HSE12s predicts that Al₃BP₄ (Pmm2, No. 25) has a calculated energy gap of 1.66 eV.
DFT (PBEsol) gives TaTi₂Mo₃ (P4/mmm, No. 123) a calculated energy gap of 0.00 eV.
WC predicts that Au₃Sn₆BiSb₂ (C2/m, No. 12) has a calculated energy gap of 0.00 eV.
DFT-LDA predicts that Ga5AlSb6 (P3m1) has a calculated energy gap of 0.00 eV.